Calculated properties

| Compound | Symmetry | System | Theory | Remark | Result |
|---|---|---|---|---|---|
| amorphous In-Ga-Zn oxide (In:Ga:Zn = 10:1:1) | - | In atom (bonded to 5 O; to 6 O without the defect; 3.89 Å from the defect) at an O vacancy (charge +2; the missing O was bonded to 2 In and 1 Zn; nearest metals In at 2.1 Å, Zn at 2.2 Å, In at 2.6 Å, In at 3.3 Å and In at 3.4 Å) | DFT-r2SCAN | such values missed their lab check, which had only other elements; a learned potential made the glass | quadrupole coupling C_Q of ¹¹⁵In 157 MHz; field-gradient asymmetry η 0.56 |
| methyl-terminated amorphous SiO2 with residual OH (2.8 Si-CH3 and 1.4 OH per nm²), a model of SiOCH | - | reaction O-H* + SiMe2(nBu)(NMe2) → O-SiMe2(nBu)* + HNMe2 (SiMe2(nBu)(NMe2) = butyl(dimethylamino)dimethylsilane), 1.45 nm² surface unit cell | optB88-vdW//r2SCAN+rVV10 | not checked against measurements; one patch of a glass that a learned potential made; the slab may have a lower form | reaction energy (from the separated reactants to the adsorbed products) -1.82 eV; reaction energy (from the separated reactants to the separated products) -1.47 eV; desorption energy of the gaseous product 0.35 eV |
| elementary step CH4* + * → CH3* + H* on Mo(110) | - | - | rev-vdW-DF2 | this method missed its lab check | activation barrier from the adsorbed reactant 0.69 eV; energy of the transition state relative to the gas-phase reactant 0.57 eV |
| a-InGaZnO4 cooled at a rate of 270 × 10¹² K/s | - | In atom (with a share of the trapped electrons; neighbours O at 2.16, 2.20, 2.25 and 2.30 Å; nearest metal Zn at 2.64 Å; 5.22 Å from the defect) at interstitial H (charge -1; as a hydroxyl; nearest metals Ga at 2.5 Å, Ga at 2.6 Å, Zn at 2.6 Å, Ga at 2.8 Å and Zn at 2.9 Å) | DFT-r2SCAN | a learned potential made the glass; it may ionize in a larger cell; metals trap two of the electrons, and in HSE06 such forms are almost never as stable as charge +1 | gain of s electrons in the atom's sphere (relative to the same atom without the defect) 0.13 |
| gas-phase reaction WO2(OtBu)2 → WO2(OH)(OtBu) + Me2C=CH2 | - | - | transition-state theory on PBE0-D3(BJ)//ωB97M-V | not checked against measurements | log10 of the high-pressure rate constant in s⁻¹ (200 °C) -5.2; log10 of the high-pressure rate constant in s⁻¹ (300 °C) -1.8; log10 of the high-pressure rate constant in s⁻¹ (400 °C) 0.5 |
| Cl-terminated Ge(110) | - | reaction SiCl2(g) + Cl* → SiCl3* (insertion in a surface bond) at a surface Ge atom, surface cell area 1.36 nm² | rev-vdW-DF2//r2SCAN+rVV10 | not checked against measurements; includes the strain of a crowded layer | activation barrier (from the adsorbed state) 0.45 eV; transition-state energy (relative to the separated reactants) 0.01 eV; reverse barrier 1.66 eV; overall barrier (largest rise from any state to a later one) 0.45 eV |
| Sn(NMe2)4 adsorbed on β-Si3N4(0001) with 6.0 OH and 6.0 NH per nm² | - | not dissociated, surface concentration 0.67E14 cm-2 | r2SCAN+rVV10 | not checked against measurements; the surface is metastable, as it has a lower form | adsorption energy (negative if bound) -1.28 eV |
| SiC (silicon carbide) | P6_3mc, no. 186 | substitutional Si on the C site at the (6,2) double Shockley stacking fault on the (0001) plane, 4H, Zhdanov notation read toward the Si face, charge state 0, relative to the same defect on the bulk cubic site | PBEsol on rescaled r2SCAN geometries (VASP) | not checked against measurements | site energy (0.9 Å from the fault's middle towards the cation face, in cubic stacking) 0.033 eV; site energy (1.6 Å from the fault's middle towards the anion face, in cubic stacking) 0.032 eV; site energy (4.1 Å from the fault's middle towards the anion face, in cubic stacking) 0.022 eV |
| an isolated pair of neutral Kr and Mo atoms | - | lowest electronic state found, relative to the separate atoms | scalar-relativistic LDA | not checked against measurements | interaction energy (0.7 Å apart) 731.3 eV; interaction energy (0.8 Å apart) 459.3 eV; interaction energy (0.9 Å apart) 295.4 eV; interaction energy (1 Å apart) 191.4 eV; interaction energy (1.1 Å apart) 125.3 eV; interaction energy (1.2 Å apart) 82.33 eV |
| clean tungsten (110) surface | - | reaction MoOCl4 → MoOCl3* + Cl* at a full inhibitor layer of aniline (bound by aniline → C6H6N* + ½ H2; 2.0 per nm²), 1.48 nm² surface unit cell | r2SCAN+rVV10 | - | reacting Mo-Cl distance at the transition state 2.90 Å; reacting Mo-W distance at the transition state 2.70 Å; reacting Cl-W distance at the transition state 2.52 Å |
| Si (silicon) | - | H_i-H_i pair, charge 0, nearly D2d symmetry | RPBE at r2SCAN's lattice | - | bond length H-H (at the defect, 64-site cell, one k-point) 0.776 Å |
| Y2Ir3Ge5 | Ibam, no. 72 | r²SCAN geometry, c < a < b setting | LAK + Boltzmann transport with a constant mean free path | not checked against measurements | transverse orbital magnetoresistance Δρ/ρ (averaged over three axes, with field times mean free path at 100 T nm) 4.2 %; transverse orbital magnetoresistance Δρ/ρ (averaged over three axes, with field times mean free path at 1000 T nm) 90 %; longitudinal orbital magnetoresistance Δρ/ρ (averaged over three axes, with field times mean free path at 100 T nm) 2.0 %; longitudinal orbital magnetoresistance Δρ/ρ (averaged over three axes, with field times mean free path at 1000 T nm) 25 % |
| isolated neutral C–I diatomic system | - | head-on impact, CM-frame energies, lowest electronic state obtained | scalar-relativistic CCSD(T) | not checked against measurements | distance of closest approach (at 1000 eV) 0.4374 Å; distance of closest approach (at 3000 eV) 0.2762 Å |
| gas-phase protolysis Co(acac)2 + N2H4 → Co(NH2NH)(acac) + Hacac | - | Hacac: acetylacetone (enol), acac: acetylacetonate | collision-limit rate theory on ωB97M-V//ωB97X-D3(BJ) | this method missed its lab check on rates; no saddle was found, and the real rate may be far lower; a ground state's spin is unsure | log10 of an upper bound on the rate constant in cm³ molecule⁻¹ s⁻¹ (100 °C, high-pressure limit) -26.7; log10 of an upper bound on the rate constant in cm³ molecule⁻¹ s⁻¹ (200 °C, high-pressure limit) -22.5; log10 of an upper bound on the rate constant in cm³ molecule⁻¹ s⁻¹ (300 °C, high-pressure limit) -19.7; log10 of an upper bound on the rate constant in cm³ molecule⁻¹ s⁻¹ (400 °C, high-pressure limit) -17.8 |
| the reaction TiHCpCl2* + H* → TiCpCl2* + H2* on Al-terminated Al3Ti(110) | - | - | harmonic transition-state theory on rev-vdW-DF2 | this method missed its lab check on barriers; no saddle, and the path may rise further | log10 of the forward rate constant in s⁻¹ (200 °C, per site at unit coverages) 4.5; log10 of the forward rate constant in s⁻¹ (300 °C, per site at unit coverages) 5.9; log10 of the forward rate constant in s⁻¹ (400 °C, per site at unit coverages) 6.9; log10 of the backward rate constant in s⁻¹ (300 °C, per site at unit coverages) 5.5 |
| amorphous TiO2 with 4.1 OH per nm² | - | reaction O-H* + Ru(EtCp)2 → O-Ru(EtCp)* + EtCpH (Ru(EtCp)2 = bis(ethylcyclopentadienyl)ruthenium) at a full inhibitor layer of pyridine (bound by pyridine + H* → C5H6N*; 1.4 per nm²), less one molecule per cell,, 1.46 nm² cell | r2SCAN+rVV10 | not checked against measurements; one patch of a glass that a learned potential made | transition-state energy (relative to the separated reactants) 0.84 eV; activation barrier (from the adsorbed state) 1.84 eV; shift of the transition-state energy by the inhibitor (inhibited less uninhibited surface, each at its best site) 0.44 eV; reaction energy (from the separated reactants to the adsorbed products) 0.14 eV; reaction energy (from the separated reactants to the separated products) 1.11 eV |
| TiN (titanium mononitride) | Fm-3m, no. 225 | free-standing (100) slab, 2.33 nm thick,, 11-layer slab at 300 K, current in the [011] direction | RPBE on rescaled r2SCAN geometries | not checked against measurements | ballistic conductance per width (Fermi level shifted by -0.2 eV) 33.3 G₀/nm; ballistic conductance per width (Fermi level shifted by -0.1 eV) 34.9 G₀/nm; ballistic conductance per width (Fermi level shifted by +0.1 eV) 36.6 G₀/nm; ballistic conductance per width (Fermi level shifted by +0.2 eV) 38.2 G₀/nm |
| AlN (aluminum nitride) | - | As_N, charge +1, spin 1/2, about C3v symmetry, nucleus: As with 4 Al at 2.27 to 2.47 Å, part of the defect and with the most spin | DFT-HSE06 | the isotropic part lacks core polarization; in a test radical the isotropic part was over 25% off the all-electron value | isotropic ⁷⁵As hyperfine coupling a -7.57 MHz; axial ⁷⁵As hyperfine coupling b (A∥ = a + 2b) 205 MHz |
| AlSb (aluminum antimonide) | - | In_Al, neutral defects at 1e20 cm⁻³ | PBEsol (partly with r2SCAN force constants) + T-matrix and Boltzmann transport | the same calculation in r2SCAN missed its lab check | lattice thermal conductivity at 300 K (free paths limited by boundaries to 20 nm) 4.18 W/(m K); lattice thermal conductivity at 300 K (free paths limited by boundaries to 100 nm) 8.55 W/(m K); lattice thermal conductivity at 300 K (free paths limited by boundaries to 1000 nm) 15.4 W/(m K) |
| the gas-phase ligand exchange TaBr5 + SiCl4 → TaBr4Cl + SiBrCl3 | - | - | ωB97M-V//ωB97X-D3(BJ) | not checked against measurements | reaction enthalpy at 298 K 2.9 kJ/mol; Gibbs energy of reaction at 100 °C and 1 bar -4.5 kJ/mol; Gibbs energy of reaction at 200 °C and 1 bar -6.5 kJ/mol; Gibbs energy of reaction at 300 °C and 1 bar -8.7 kJ/mol; Gibbs energy of reaction at 400 °C and 1 bar -10.8 kJ/mol |
| wurtzite Al0.67Sc0.33N with Ga on 8.33% of the cation sites | - | (0001) film at -3% biaxial strain, one quasi-random Al28Sc16Ga4N48 cell | r2SCAN+rVV10 | - | mean Bader charge of Al 2.50 e; mean Bader charge of Sc 1.87 e; mean Bader charge of Ga 1.64 e; mean Bader charge of N -2.21 e |
| gaseous Hf(NMe2)2(OMe) | - | name: bis(dimethylamido)(methoxo)hafnium | ωB97M-V without VV10//ωB97X-D3(BJ) | not checked against measurements | mean static electronic polarizability 21.5 Å³ |
| F on O's site in amorphous In-Ga oxide (In:Ga = 1:2) | - | at an O site originally bonded to Ga at 1.93 Å, Ga at 1.95 Å, Ga at 1.97 Å, In at 2.15 Å | HSE06 (relaxed in HSE06) | a learned potential made the glass; not checked against measurements; one site in one model; may include the glass's own relaxation; the ion has left its site, so it's more like an interstitial near a neutral vacancy | transition level below conduction band (+1/-1) -0.54 eV |
| SrMgPt | Pnma, no. 62 | r2SCAN-optimized geometry with lattice parameters b < a < c | LAK | - | product ρλ of resistivity and mean free path (constant mean free path, along a) 25.4 ×10⁻¹⁶ Ω m²; product ρλ of resistivity and mean free path (constant mean free path, along b) 19.2 ×10⁻¹⁶ Ω m²; product ρλ of resistivity and mean free path (constant mean free path, along c) 25.6 ×10⁻¹⁶ Ω m²; product ρλ of resistivity and mean free path (constant mean free path, from the conductivity's mean over directions) 23.0 ×10⁻¹⁶ Ω m² |